DFT results

Q: What does r2SCAN+rVV10 give for AlAgLa$_2$Te$_5$ (Cmc2$_1$)?
A: The Al a-axis RMS displacement at 298 K is 0.103 Å, the root-mean-square displacement of aluminum atoms along b at 298 K is 0.131 Å, the u$_{rms}$,∥c(Al, 298 K) is 0.104 Å, the Te a-axis RMS displacement at 298 K is 0.111 Å, the root-mean-square displacement of tellurium atoms along b at 298 K is 0.114 Å and the u$_{rms}$,∥c(Te, 298 K) is 0.108 Å.

Q: What does r2SCAN+rVV10 give for Ba(OH)$_2$·3H$_2$O (Pnma)?
A: The H a-axis RMS displacement at 298 K is 0.168 Å, the root-mean-square displacement of hydrogen atoms along b at 298 K is 0.162 Å and the u$_{rms}$,∥c(H, 298 K) is 0.181 Å.

Task: estimate the r²SCAN result for HfCu$_2$Ca$_2$S$_5$ (C2/m).
Answer: Hf a-axis RMS displacement at 298 K 0.092 Å, root-mean-square displacement of hafnium atoms along b at 298 K 0.084 Å, u$_{rms}$,∥c(Hf, 298 K) 0.092 Å, S a-axis RMS displacement at 298 K 0.092 Å, root-mean-square displacement of sulfur atoms along b at 298 K 0.089 Å and u$_{rms}$,∥c(S, 298 K) 0.096 Å

Q: What does r2SCAN+U give for Mg2NiO3 (C2/m)?
A: The O a-axis RMS displacement at 298 K is 0.064 Å, the root-mean-square displacement of oxygen atoms along b at 298 K is 0.063 Å and the u$_{rms}$,∥c(O, 298 K) is 0.064 Å.

Task: estimate the r²SCAN result for SrBiCuS3 (P21/m).
Answer: Sr a-axis RMS displacement at 298 K 0.108 Å, root-mean-square displacement of strontium atoms along b at 298 K 0.091 Å, u$_{rms}$,∥c(Sr, 298 K) 0.114 Å, Bi a-axis RMS displacement at 298 K 0.108 Å, root-mean-square displacement of bismuth atoms along b at 298 K 0.097 Å and u$_{rms}$,∥c(Bi, 298 K) 0.114 Å

Task: estimate the r²SCAN result for M'-type lutetium orthotantalate.
Answer: O a-axis RMS displacement at 298 K 0.075 Å, root-mean-square displacement of oxygen atoms along b at 298 K 0.079 Å and u$_{rms}$,∥c(O, 298 K) 0.079 Å

Task: estimate the r²SCAN result for ZrCuKF$_7$ (Cmcm).
Answer: Zr a-axis RMS displacement at 298 K 0.095 Å, root-mean-square displacement of zirconium atoms along b at 298 K 0.077 Å, u$_{rms}$,∥c(Zr, 298 K) 0.082 Å, F a-axis RMS displacement at 298 K 0.140 Å, root-mean-square displacement of fluorine atoms along b at 298 K 0.131 Å and u$_{rms}$,∥c(F, 298 K) 0.114 Å

Task: estimate the r²SCAN result for Ga$_3$O$_7$P (R3m).
Answer: u$_{rms}$,∥c(Ga, 298 K) 0.064 Å, u$_{rms}$,⊥c(Ga, 298 K) 0.068 Å, u$_{rms}$,∥c(P, 298 K) 0.054 Å, u$_{rms}$,⊥c(P, 298 K) 0.073 Å, u$_{rms}$,∥c(O, 298 K) 0.088 Å and u$_{rms}$,⊥c(O, 298 K) 0.094 Å

Q: What does r²SCAN give for Ga$_2$Sr$_3$N$_4$ (C2/c)?
A: The N a-axis RMS displacement at 298 K is 0.081 Å, the root-mean-square displacement of nitrogen atoms along b at 298 K is 0.077 Å and the u$_{rms}$,∥c(N, 298 K) is 0.085 Å.

Task: estimate the r²SCAN result for CuYS$_2$ (P2/m).
Answer: Y a-axis RMS displacement at 298 K 0.094 Å, root-mean-square displacement of yttrium atoms along b at 298 K 0.076 Å, u$_{rms}$,∥c(Y, 298 K) 0.080 Å, Cu a-axis RMS displacement at 298 K 0.100 Å, root-mean-square displacement of copper atoms along b at 298 K 0.114 Å and u$_{rms}$,∥c(Cu, 298 K) 0.139 Å

Task: estimate the r2SCAN+U result for V$_3$Si$_2$O$_8$ (Pc).
Answer: O a-axis RMS displacement at 298 K 0.070 Å, root-mean-square displacement of oxygen atoms along b at 298 K 0.068 Å and u$_{rms}$,∥c(O, 298 K) 0.069 Å

Q: What does r2SCAN+U give for BiNiIrO6 (P42nm)?
A: The u$_{rms}$,∥c(O, 298 K) is 0.067 Å and the u$_{rms}$,⊥c(O, 298 K) is 0.085 Å.

Task: estimate the r²SCAN result for MgCa$_2$N$_2$ (P2$_1$/c).
Answer: N a-axis RMS displacement at 298 K 0.090 Å, root-mean-square displacement of nitrogen atoms along b at 298 K 0.081 Å and u$_{rms}$,∥c(N, 298 K) 0.084 Å

Q: What does r²SCAN give for SnSi$_2$O$_6$ (C2/c)?
A: The O a-axis RMS displacement at 298 K is 0.079 Å, the root-mean-square displacement of oxygen atoms along b at 298 K is 0.090 Å and the u$_{rms}$,∥c(O, 298 K) is 0.084 Å.

Q: What does r²SCAN give for BaSr2RhO5 (Immm)?
A: The Rh a-axis RMS displacement at 298 K is 0.053 Å, the root-mean-square displacement of rhodium atoms along b at 298 K is 0.060 Å, the u$_{rms}$,∥c(Rh, 298 K) is 0.055 Å, the O a-axis RMS displacement at 298 K is 0.090 Å, the root-mean-square displacement of oxygen atoms along b at 298 K is 0.103 Å and the u$_{rms}$,∥c(O, 298 K) is 0.082 Å.

Task: estimate the r²SCAN result for CdSrB$_2$O$_5$ (C2/c).
Answer: B a-axis RMS displacement at 298 K 0.080 Å, root-mean-square displacement of boron atoms along b at 298 K 0.085 Å, u$_{rms}$,∥c(B, 298 K) 0.080 Å, O a-axis RMS displacement at 298 K 0.094 Å, root-mean-square displacement of oxygen atoms along b at 298 K 0.106 Å and u$_{rms}$,∥c(O, 298 K) 0.091 Å